Computed values

We ran MACE-MPA-0 (machine-learned potential) on ordered Cd₀.₇₅Zn₀.₂₅S₀.₅Te₀.₅ [R3m] (remark: without LO-TO splitting) and found that its highest optical phonon frequency at Γ is 258 1/cm.